formula, system, theory, remark, quadrupolar coupling C_Q(²H) [MHz], quadrupolar asymmetry parameter η_Q
a-InGaZnO4 (cooling rate 3 K/ps), "H atom (neighbours In at 1.81 Å (which has 4 O), Zn at 1.85 Å (4 O); nearest O at 2.48 and 2.63 Å) at an O vacancy holding two H (charge 0; as two H on metals; the missing O was bonded to 3 Ga; nearest metals Ga at 1.6 Å, Ga at 2.1 Å, Ga at 2.8 Å, Ga at 2.9 Å and Zn at 3.3 Å)", HSE06 on r2SCAN geometries, "such values missed their lab check, which had only other elements; a learned potential made the glass; includes a lasting rearrangement of the glass", 0.067, 0.05